Sc2Rh4GaAl (space group P4/mmm) by DFT (r2SCAN) → bulk modulus 180 GPa
Cu4RuAl5 (space group P4/mmm) by DFT-PBEsol → bulk modulus 145 GPa
C2N2O3 (space group Pnma) by PBE0 → calculated min. direct gap 5.098 eV
Pd2Pb (space group P63/mmc) by AM05 → formation energy per atom -0.22 eV/atom
NbAu2Co (space group P4/mmm) by hybrid DFT (HSE06) (remark: doubtful: the cell isn't fully relaxed) → calculated energy band gap 0.00 eV
H-phase Ti2AlC, -2% uniaxial strain along [1-100] by hybrid DFT (HSE06) → calculated energy band gap 0.00 eV [measured: unstrained Ti2AlC (MAX phase, P63/mmc): band gap = 0 eV (a metal, no gap)]
HfRh (space group P4/mmm) by DFT-PBEsol → density of states within about 0.2 eV of the Fermi energy 0.961 states/eV per atom, avg. Fermi velocity vF 5.147 10⁵ m/s, elastic tensor component C11 177.9 GPa, elastic tensor component C12 197.3 GPa, elastic tensor component C13 199.3 GPa, elastic tensor component C33 201.9 GPa
Mg6TiO8 (space group Fm-3m) by MS1 → hole effective mass (harmonic mean over directions) 2.056 m0
CsVN2 (space group Fd-3m), +1% uniaxial strain along [110] by DFT-PBEsol → energy difference ΔE with respect to the unstrained lattice 0.651 meV per atom, uniaxial stress (tension positive) 1.247 GPa
F (space group Cmce) by HSE06+D3 → calculated min. direct gap 6.549 eV
Nb2Co4Al3 (space group P-3m1) by hybrid DFT (HSE06) (remark: doubtful) → formation energy per atom -0.46 eV/atom
Rb2PbTe2 (space group Ibam), +1.5% biaxial strain in the (001) plane by hybrid DFT (HSE06) → longest Te–X distance (X = first-shell neighbor) 3.158 angstrom, strain perpendicular to the (001) plane -1.109 %
Mg3Lu4Al (space group P4/mmm), -1.2% biaxial strain in the (001) plane by PET-OMat-S (machine-learned potential) → energy difference ΔE with respect to the unstrained lattice 0.774 meV per atom, average of the two in-plane principal stresses (tension taken as positive) -0.389 GPa
β-TeO2 (space group Pbca), -4.5% biaxial strain in the (001) plane, other dimensions held by rev-vdW-DF2 → CBM effective mass 0.42 m0
SrAg2S2 (space group I41/amd) by DFT-PBEsol → formation energy per atom -0.90 eV/atom
V4Mo3Ru2 (space group P-3m1) by PET-OMAD-S (machine-learned potential) → softest optical mode frequency at q = 0 (negative if unstable) 136.4 1/cm